With GGA-PBEsol, we obtain for Sc3Sb2S (P-3m1) a volume per atom of 22 Å³ per atom.

Calculations on cubic Ca₄Ag₁₆Bi₃Sb (#215) with r2SCAN meta-GGA yield a density of 8.540 g cm⁻³, an average nearest-neighbor distance of 2.979 Å, a lattice constant a of 8.002 Å, an average distance from Bi to its 16 nearest neighbors of 3.358 Å and an average distance from Sb to its 16 nearest neighbors of 3.348 Å.

With PET-OMat-S (machine-learned potential), we obtain for a neutral Cr vacancy defect (Vac_Cr) in rhombohedral Nb₂Cr₃Si (#166) (24-atom cell, chemical potentials of the pure elements) a formation energy of 2.7 eV.

Calculations on the (11-20) surface of Ga5P2Sb3 (R3m) (4.1 Å film) with HSE06 hybrid DFT yield a CBM depth below vacuum of 3.5 eV.

With GGA-PBEsol, we obtain for the (001) surface plane of orthorhombic BiF₂Cl (#63) (film thickness 7.2 Å) a CBM depth below vacuum of 4.7 eV.

With EAM (force field), we obtain for inverse Heusler Fe₂CoAl a min. optical phonon freq. at Γ (imag. as negative) of 213.3 1/cm.

Calculations on the (100) surface plane of tetragonal Ga₃NP₂ (#119) (film thickness 5.5 Å) with HSE06 hybrid DFT yield a calculated band-gap energy of 1.0 eV.

With GGA-PBEsol, we obtain for tetragonal TiAu₄Zn₃ (#123) a DOS near EF (about ±0.4 eV) of 0.485 states/eV per atom.

With mBEEF, we obtain for Ca2MgPd2 (Immm) (remark: doubtful: it includes the strain energy of another functional's geometry) a heat of formation of -0.7 eV per atom.

Calculations on orthorhombic CsUZrTe₅ (#51) with r2SCAN meta-GGA yield a DOS near EF (about ±0.4 eV) of 0.515 states/eV per atom, a spin polarisation near the Fermi level of 53.92 % and a highest spin magnetic moment among all atomic sites of 2.345 μ_B.

Calculations on Fe incorporated on the Co sublattice (Fe_Co) (site 1 of 3) in tetragonal Co₂Pt₃Ni (#123) (doped with 12.5% iron) with PBEsol+DMFT yield a maximum PM-phase persistent d-shell moment of 2.783 μ_B and a largest instantaneous d-shell magnetic moment of 2.970 μ_B.

Calculations on Al substituting for Si (site 3 of 3) in Y2Ir3GaSi4 (C222) (1 in 12) with GGA-PBEsol yield an energy of substitution of 0.4 eV.

Calculations on As incorporated on the Se sublattice (As_Se) (site 2 of 7) in monoclinic GeGa₄Se₇ (#7) (1/28 substitution) with HSE06 hybrid DFT yield a calculated widest gap in the density of states around EF of 1.275 eV, a calculated electronic gap between occupied and empty levels of 1.056 eV, a net magnetic moment of the simulation cell (spin only) of 1 μ_B and a highest spin magnetic moment among all atomic sites of 0.396 μ_B.

Calculations on the (110) surface plane of orthorhombic YZr₂Ga (#63) (film thickness 8.3 Å) with HSE06 hybrid DFT yield a WF of 3.1 eV.

Calculations on a (110) film of FeP4 (about 9 Å thick, with As for the outermost P) with HSE12 yield a calculated lowest direct bandgap of 2.007 eV.

Calculations on Nb incorporated on the Hf sublattice (Nb_Hf) (3-fold site) in hexagonal Hf₃C₂Si (#194) (1/18 substitution) with r2SCAN+D3(BJ) yield a DOS near EF (about ±0.4 eV) of 0.267 states/eV per atom.